Cs2MgS4Si (I-42m) by r2SCAN => enthalpy of formation -1.34 eV per atom
Sn2Au4SbBi (I4/mmm) by r2SCAN (remark: doubtful: it includes the strain energy of another functional's geometry) => enthalpy of formation -0.04 eV per atom